Calculated properties

the gas-phase protolysis Sc(OH)2Cl + H2O → Sc(OH)3 + HCl by ωB97X-D3(BJ) (remark: a structure keeps a stray imaginary mode) => interatomic distance R(Sc-O) of the newly created bond in the first product 1.88 Å, Mayer bond order (MBO) of the newly formed Sc–O bond in the first product 0.91, Hirshfeld atomic charge of scandium in product 1 0.85 e
first transition state in the aqueous cleavage of the Sc-O bond of Sc(OH)2(H2O)-OSi(OH)3 (a cluster model of a silicate of Sc) by HCl, 3 further explicit waters, etchant at 1 mol/L, its parts already together, a path on which the metal first binds the new group; at this point: Sc-Cl forms by B3LYP-D4/C-PCM => Sc-O bond distance (bond to the leaving group) 1.978 Å, magnitude of the imaginary vibrational frequency 43 1/cm, Sc···Cl distance for the bond being formed 3.501 Å, angle θ between the incipient bond and the bond to the leaving group (LG) 76 degrees